DFT results

formula  symmetry  method  average nearest-neighbor distance around Pd (CN = 13) [Å]
orthorhombic Fe₈Pt₄NiPd  Amm2, no. 38  PBEsol  2.687